Computed values

We ran r²SCAN on a neutral N vacancy in NaTaN2 in P2/c and found that its ΔM_tot per vacancy is 0.00 Bohr magnetons.